Computed values

compound; symmetry; theory; remark; result
SrCuP; P63/mmc; vdW-DF2; -; minimum optical phonon frequency ω_min at the Γ point (imaginary modes negative) 89.53 1/cm
AlB2P3; Cmcm; PET-MAD-S 1.6 (machine-learned potential); doubtful: it includes the strain energy of another functional's geometry; formation energy per atom 0.05 eV atom⁻¹
PdCoNi2; F-43m; SevenNet-l3i5 (machine-learned potential); -; formation energy per atom 0.16 eV atom⁻¹
HfGeSiO6; P2; DFT (PBE); -; average volume per atom 18.4 Å³ per atom